Calculated properties

With transition-state theory on rev-vdW-DF2//r2SCAN+rVV10, we obtain for the reaction HfCl4 → HfCl3* + Cl* at a full inhibitor layer of butylphosphonic acid (bound by BuPO3H2 → PC4H10O3* + ½ H2; 5.4 per nm²), less one molecule per cell, on pristine W(110) (1.48 nm² cell, gas at 10 Pa) (remark: not checked against measurements; from a constrained structure, not a true saddle; the inhibitors move aside, over an unknown barrier; the product can fall back, so it assumes a further step that takes 1 s; the reference layer relaxed to a lower form; the top may be a constrained point on the way into the layer; with estimated vibrations) a log10 of the net rate per site in s⁻¹, ignoring competing reactions (150 °C) of -11.8, a log10 of the net rate per site in s⁻¹, ignoring competing reactions (250 °C) of -12.3 and a log10 of the net rate per site in s⁻¹, ignoring competing reactions (350 °C) of -12.5.